DFT results

Crystal, Space group, Case, Theory, Remark, Result, expt.
Cs2LiIrCl6, Fm-3m, -, HSE12s, -, aggregate shear-wave velocity V_S 1.429 km/s; θ_D from the mean sound velocity 160.8 K, -
FeB-type titanium monosilicide, -, -, DFT (PBEsol), -, room-temperature resistivity 19.6 uOhm cm, resistivity = 63 μΩ cm (298 K)
PtZnSi, F-43m, -, SG4, -, bulk modulus 157 GPa, -
TaW2S4, C2/m, -, hybrid DFT (HSE06), -, V/N 16.3 Å^3/atom, -
BaSrPdGa, R3m, at 2 GPa, HSE03, -, V/N 33.8 Å^3/atom, -
Pt2SeS, "Fmmm, #69", -, DFT (r2SCAN), -, average distance from Se to its 4 nearest neighbors 2.410 angstrom, -
TiTeSe2S2, "P-1, #2", "ε_biax = +3.6% in the (100) plane, all other strains zero", rVV10, without LO-TO splitting, highest phonon wavenumber at q = 0 (without LO–TO splitting) 276 cm⁻¹, -
BaSrBi2O2Se3, "Cm, #8", -, hybrid DFT (HSE06), -, ρ 6.488 g/cm³; avg. NN distance r_NN 2.460 angstrom; lattice constant a 13.89 angstrom; unit-cell parameter b 4.146 angstrom; unit cell dimension c 9.766 angstrom; angle between the a and c axes of the conventional cell 123.9 °, -
Cs2RbBi3Te2SSe3, "P1, #1", -, DFT (PBEsol), -, formation energy per atom -0.71 eV per atom, -
YSc3O8, Cm, -0.8% biaxial strain in the (010) plane, DFT (PBEsol), -, calculated band gap 3.48 eV, -
Ca2Ag, "I4/mcm, #140", -, hybrid DFT (HSE06), -, density of states within about 0.2 eV of the Fermi energy 0.629 states/eV per atom; Hill-averaged shear modulus G_H 13.81 GPa; Hill-averaged Young's modulus 35.47 GPa; C11 47.07 GPa; C12 19.41 GPa; C13 17.33 GPa, -
BaSrAg2SbAs, "C2/m, #12", -, DFT (PBEsol), doubtful: it relaxed to a cell whose proportions differ from the given one's by over 8%, formation energy per atom -0.79 eV per atom, -